Q: What does DD-RSH-CAM give for K_{Be} in bromellite (BeO) (remark: a lower state may be missing; a further charge may be stable; this method missed its lab check)?
A: The highest stable charge is 2 e and the lowest stable charge is -1 e.

Task: estimate the r2SCAN+rVV10 result for Ti_6 on clean rutile TiO2(110) (remark: depends on the slab's thickness; this method missed its lab check; reactions weren't searched for, so a lower one may exist).
Answer: energy of a form that breaks surface bonds, relative to the lowest intact form -2.44 eV

Task: estimate the r2SCAN on HSE06 geometries result for the Cu_{i}–Si_{Hf} pair in monoclinic HfO2 (charge 0, spin 1/2, about C1 symmetry, nucleus: O with 1 Si at 1.64 Å and 2 Hf at 2.10 to 2.17 Å, 3.36 Å from the atom with the most spin) (remark: in a test radical the isotropic part was over 25% off the all-electron value).
Answer: isotropic ¹⁷O hyperfine coupling a -34.3 MHz and axial ¹⁷O hyperfine coupling b (A∥ = a + 2b) -6.46 MHz

Task: estimate the DFT-PBEsol result for the band of the symmetric N-H stretch of weakly hydrogen-bonded NH2 bonded to Al (2 modes per cell) at the reacting site before the step N-H* + N-Hf(NH2)3* → (N)2Hf(NH2)2* + NH3 (earlier: HfCl4 binds at N-H and loses Cl as HCl, then NH3 replaces the grafted group's Cl with NH2, releasing HCl (three times)) on (10-10) surface of AlN with one NH2 group bonded to each outermost aluminum and one hydrogen atom to each outermost nitrogen (0.9 nm² surface cell) (remark: another conformer than in r2SCAN+rVV10).
Answer: harmonic wavenumber (intensity-weighted mean) 3309 cm-1

Q: What does r2SCAN+rVV10 give for the band of the bend of OH bonded to Si (the highest in wavenumber of 3 such; one mode per cell) at the reacting site after the step O-Ru(C5H5)(CO)2* + H2O → O-Ru(OH)(CO)2* + CpH (earlier: RuCpEt(CO)2 binds at O-H and loses Et as C2H6) on (101) surface of α-cristobalite SiO2 with 4.9 Q³ silanols/nm² (1.6 nm² surface cell) (remark: such values missed their lab check in r2SCAN+rVV10; the product may have lower forms)?
A: The harmonic wavenumber is 1256 cm-1 and the harmonic wavenumber with D in place of H is 911 cm-1.

Task: estimate the ωB97M-V/SMD//B3LYP-D4 result for the Si-H bond of SiF3-H oxidized by aqueous H2O2 in the presence of F⁻ (extra explicit H2O: 3, etchant: 1 M and preassociated, oxidation: multistep) (remark: this method missed its lab check; no saddle was found, so a constrained structure stands in for it).
Answer: electronic energy of the first transition state relative to the separated reactants (Si-O forms) -27.8 kJ/mol

Q: What does harmonic transition-state theory on optB88-vdW//rev-vdW-DF2 give for Si2Cl6* → 2 SiCl3* on Si-terminated CoSi2(111) with 1.8 PF3/nm² preadsorbed (supercell area of 1.12 nm²) (remark: the same calculation in rev-vdW-DF2 missed its lab check on clean surfaces' barriers; a lower path, on which other bonds change too, may exist; only an estimate, as no saddle converged; may be too fast, as any rise to the separated fragments isn't counted)?
A: The log10 of the forward rate constant in s⁻¹ (200 °C) is -9.9, the log10 of the forward rate constant in s⁻¹ (300 °C) is -6.0, the log10 of the forward rate constant in s⁻¹ (400 °C) is -3.3 and the log10 of the reaction probability per collision from the gas (300 °C, if the layer doesn't block it) is -16.1.

Q: What does DFT-PBEsol give for the Co-doped Σ5 (001) twist grain boundary of fcc Ir (substitutional at Ir site, 1.35 solute atoms/nm²) (remark: the functionals differ on the solute's moment)?
A: The magnetic moment of the Co solute is 1.07 μB.

Task: estimate the ωB97M-V/SMD//B3LYP-D4 result for Si-H bond cleavage in Si(OSiH3)2(SiH3)-H (cluster model of Si native oxide) by aqueous HF2⁻ (plus 3 explicit H2O, etchant conc. 1 M, proceeding associatively) (remark: this method missed its lab check).
Answer: Gibbs energy barrier at 25 °C (largest rise from the reactants or any minimum reached first) 58.4 kJ/mol, log10 of the Eyring rate per bond in s⁻¹ (25 °C, 1 mol/L of etchant) 2.6 and log10 of the second-order Eyring rate constant per bond in L mol⁻¹ s⁻¹ (25 °C, dilute limit) 2.6

Q: What does RPBE//rev-vdW-DF2 give for the reaction Ni(CH3N(CH3)CH2C(CH3)O)(dmap)* → Ni(dmap)* + CH3N(CH3)CH2C(CH3)O* on Al-terminated Ni2Al3(10-11) (dmap: 1-dimethylamino-2-propoxide) (remark: a bond is so stretched that an adsorbate may be little more than its pieces)?
A: The activation barrier from the adsorbed reactant is 0.82 eV.

Task: estimate the harmonic transition-state theory on r2SCAN+rVV10//rev-vdW-DF2 result for the reaction SiH2I2* → SiH2I* + I* on Si-terminated tetragonal MoSi2(112) precovered with 2.4 (CH3)3CN per nm² (1.65 nm² cell) (remark: the same calculation in rev-vdW-DF2 missed its lab check on clean surfaces' barriers; any barrier to entering the layer is left out).
Answer: log10 of the reaction probability per collision from the gas (300 °C, if the layer doesn't block it) -4.8

Q: What does r2SCAN+rVV10 give for Cr on Ge's site in cristobalite-like GeSe2 in I-42d?
A: The unpaired electrons (charge -3) is 3.

Task: estimate the r2SCAN with HSE06 band edges result for Mo on In's site in InAlP2 in P-4m2 (in the growth that favours it most, with chemical potentials relative to the elements of -1.16 eV for Mo and -0.5 eV for In) (remark: an unsure finite-size correction; not checked against measurements).
Answer: formation energy with Fermi level at valence band top (charge -3) 10.21 eV

Task: estimate the r2SCAN-D4//ωB97X-D3(BJ) result for the product complex of the gas-phase protolysis Si(OCH3)2(OH)2 + H2O → Si(OCH3)(OH)3 + CH3OH (singlet) (remark: not checked against measurements).
Answer: enthalpy at 298 K relative to the separated reactants -34.2 kJ/mol

Q: What does harmonic transition-state theory on r2SCAN+rVV10//rev-vdW-DF2 give for the dissociation step *RhCl(CO)2 → *RhCl(CO) + *CO on Si/Rh(211) with 3.7 Si atoms per nm² already on the surface (supercell area of 1.07 nm²) (remark: the same calculation in rev-vdW-DF2 missed its lab check on clean surfaces' barriers; a bond is so stretched that an adsorbate may be little more than its pieces; a ligand is bound by another atom than usual; an adsorbed state may be short-lived; it may split as it lands; the slab's lower magnetic state isn't used; may be too fast, as any rise to the separated fragments isn't counted)?
A: The log10 of the forward rate constant in s⁻¹ (200 °C) is 11.9, the log10 of the forward rate constant in s⁻¹ (300 °C) is 12.0 and the log10 of the forward rate constant in s⁻¹ (400 °C) is 12.1.

Q: What does r2SCAN+rVV10//rev-vdW-DF2 give for the decomposition of Al(CH3)2* to Al(CH3)* + CH3* on C-covered Al/Rh-terminated RhAl(110) at 8.9 C/nm² (supercell area of 1.01 nm²) (remark: the same calculation in rev-vdW-DF2 missed its lab check on clean surfaces' barriers; the surface itself rearranges; the layer rearranges into a lower form than its reference; the layer has a lower arrangement that the search missed; counts from the reactant's rearranged layer; the top may be too high, as its layer is in a higher form than the reactant's; may include a further rebuilding of the surface; the layer is metastable; no saddle, and the path may rise further)?
A: The energy of the proposed path's top above the adsorbed reactant is 0.48 eV and the energy of the proposed path's top above the separately adsorbed products is 0.91 eV.

Q: What does r2SCAN + transition-state theory give for a V_O+2H complex in a-GaZnO (Ga:Zn = 1:5) (average over sites) (remark: a learned potential made the glass; not checked against measurements)?
A: The log10 of the lowest-barrier hop's rate per second (charge 0, from two H on metals to H2, at 100 °C) is -10.9, the log10 of the lowest-barrier hop's rate per second (charge 0, from two H on metals to H2, at 250 °C) is -3.8 and the log10 of the lowest-barrier hop's rate per second (charge 0, from two H on metals to H2, at 400 °C) is 0.2.

Task: estimate the DFT-r2SCAN result for an extra Ge atom in silicon-rich hydrogenated amorphous silicon nitride (SiN:H) with 13% H (charge 0, mean over cells) (remark: the glass is a bond-switching model).
Answer: net spin moment (at the transition state of migration) 0.0 μB, distance from Ge to its nearest atom (at the transition state of migration) 1.99 Å and strain energy of the glass (at the transition state of migration) 3.06 eV

Task: estimate the DD-PBE0 on HSE06 geometries result for the N_{O}–B_{Si} pair in zircon-type HfSiO4 (charge -1, spin 1/2, about Cs symmetry, nucleus: Hf with 7 O at 2.12 to 2.30 Å and 1 N at 2.18 Å, 2.18 Å from the atom with the most spin).
Answer: net spin on the atom (in its Voronoi cell) 0.004 electrons

Q: What does DFT-r2SCAN give for a Ga atom (bonded to 4 O; 3.94 Å from the defect) at an O vacancy (charge +2; the missing O was bonded to 2 Ga and 1 Zn; nearest metals Ga at 2.0 Å, Zn at 2.1 Å, Zn at 2.7 Å, Ga at 3.2 Å and Ga at 3.2 Å) in amorphous InGaZnO_x (In/Ga/Zn molar ratio 2/3/1) (remark: such values missed their lab check; a learned potential made the glass; includes a lasting rearrangement of the glass)?
A: The quadrupole coupling C_Q of ⁷¹Ga is 15.6 MHz and the field-gradient asymmetry η is 0.57.

Task: estimate the r2SCAN+rVV10//rev-vdW-DF2 result for the reaction Si3H8* + Cl* → SiH3SiH2SiH2* + HCl* on Si-terminated Mo3Si(110) precovered with 8.9 Cl per nm² (1.35 nm² cell) (remark: the same calculation in rev-vdW-DF2 missed its lab check on clean surfaces' barriers; the surface itself rearranges; the layer rearranges into a higher form than its reference, and a lower one may exist; an adsorbed state may be short-lived; the barrier may be too high, as the path starts above the reactants' lowest state).
Answer: reverse activation barrier from the separately adsorbed products 3.36 eV

Task: estimate the DFT-PBEsol result for polar orthorhombic (Pca21) HfO2 with Y on 6.25% of the cation sites and V on 6.25% of the cation sites (stress-free, one quasi-random Hf28Y2V2O64 cell, uniform polarization reversal through the tetragonal structure) (remark: not checked against measurements; the tetragonal structure is distorted).
Answer: switching barrier 26.0 meV per formula unit, energy of the reversed state relative to the start, with the dopants left in place -3.6 meV per formula unit and spontaneous polarization (half the charge switched along c) 45.1 μC/cm²

Q: What does rev-vdW-DF2 give for Sc replacing one Ni atom in the topmost atomic layer of the Ni-terminated (100) surface of δ-Ni2Si (b < a < c setting) (remark: this method missed its lab check on pure metals; the clean slab may be magnetic)?
A: The substitution energy (Sc taken from solid Sc, Ni returned to ferromagnetic solid Ni) is -0.93 eV.

Task: estimate the r2SCAN+rVV10 result for the etch step *InF3 + *O + HF(g) + HF(g) → *InF3-F + *O-H + HF(g) (HF splitting its H-F bond over InF3 and O, with a second HF as the proton's relay) on fluorinated bixbyite In2O3(111), with 10.1 F per nm² (at a site with one In that starts bonded to O at 2.09, O at 2.17, O at 2.29, F at 2.11, F at 2.16 and F at 2.24 Å, 1.78 nm² cell) (remark: one edge is a state of the slab's back; the surface has many forms, and lower ones may exist).
Answer: highest occupied level of the slab (before the step, relative to vacuum) -7.67 eV and lowest unoccupied level of the slab (before the step, relative to vacuum) -6.16 eV

Task: estimate the r2SCAN with HSE06 band edges result for Mo_{Al} in cubic InAl3P4 in P-43m, #215 (ordered compound, μ_i set to the pure elements) (remark: not checked against measurements).
Answer: formation energy with Fermi level in mid gap 2.77 eV and most stable charge with Fermi level in mid gap 1 e

Task: estimate the r2SCAN + T-matrix and Boltzmann transport result for Ni_{Ga} in beta-Ga2O3 (octahedral Ga site, +1 charge state, free-carrier scattering neglected, defect concentration 1×10²⁰ cm⁻³, directionally averaged) (remark: this method missed its lab check on dopants that give free carriers; the defect's scattering is probably a little low; the change in the bonds probably reaches beyond the atoms calculated).
Answer: lattice thermal conductivity at 200 K 28.6 W/(m K), lattice thermal conductivity at 400 K 12.8 W/(m K) and lattice thermal conductivity at 600 K 8.33 W/(m K)

Q: What does r2SCAN+rVV10 give for tetragonal (P42/nmc) Hf0.5Zr0.5O2 co-doped with Gd on 6.25% and Ti on 3.12% of the cation sites, with compensating vacancies on 1.56% of the O sites (σ = 0, single SQS configuration, Zr15Hf14Gd2TiO63) (remark: this method missed its lab check)?
A: The mean static permittivity (at fixed strain) is 40.3, the lowest principal static permittivity (at fixed strain) is 21.5, the middle principal static permittivity (at fixed strain) is 47.1 and the highest principal static permittivity (at fixed strain) is 52.3.

Q: What does BEEF-vdW on rev-vdW-DF2 geometries give for an ordered monolayer of the carboxylic acid C5H10O2 (R-COOH → RCOO* + H*, R = butyl, H* on a surface anion) on bare rutile GeO2(110) (remark: not checked against measurements; sensitive to the slab's thickness; a small difference, which magnifies errors; at one density or more, protons moved, so the layer isn't quite the equation's product)?
A: The reaction energy per added molecule (on going from 3.74 to 4.20 per nm², negative if favourable) is 0.5 eV.

Task: estimate the DFT-r2SCAN result for the Zn_{Ga}–Be_{Ga} pair in wurtzite GaN in P63mc, #186 (net magnetization 1 μB (q = +1), 0 μB (q = 0)) (remark: one charge is never the lowest (negative U); such energies were too low in their lab check).
Answer: vertical emission energy if radiative (electron capture at charge +1) 1.28 eV and vertical photoionization energy (hole release from charge +1) 1.08 eV

Q: What does LC-ωPBE-D3(BJ)/SMD//B3LYP-D4 give for the aqueous cleavage of the Si-B bond of SiH2(OH)-BH3⁻ (a cluster model of boron-doped silicon) by HF2⁻ with NH4⁺ (reactants plus 3 explicit H2O, preformed etchant complex conc. 1 M, direct non-adduct route) (remark: this method missed its lab check)?
A: The Gibbs energy barrier at 25 °C (largest rise from the reactants or any minimum reached first) is 87.5 kJ/mol and the log10 of the Eyring rate per bond in s⁻¹ (25 °C, 1 mol/L of preassociated etchant) is -2.5.

Task: estimate the DFT-HSE06 result for the Y_{Zr}–N_{O} pair in baddeleyite (ZrO2) (charge +3, spin 1/2, on the O site with 3 Zr at a mean 2.09 Å, about C1 symmetry, nucleus: Zr with 6 O at 2.07 to 2.20 Å and 1 N at 2.42 Å, 2.42 Å from the atom with the most spin) (remark: the isotropic part lacks core polarization).
Answer: axial ⁹¹Zr hyperfine coupling b (A∥ = a + 2b) 0.68 MHz

Q: What does r2SCAN with semicore states give for an O atom (bonded to 2 In and 1 Ga at 1.80 to 2.24 Å) in a-InGaO (In:Ga = 1:1) (no defects, quench #7) (remark: such values missed their lab check; a learned potential made the glass)?
A: The quadrupole coupling C_Q of ¹⁷O is 4.75 MHz.